r2SCAN, of the electrons alone, at long wavelengths predicts that Na2Be2O3 (C2/m, monoclinic) has a n of 1.623 and a birefringence δ of 0.039.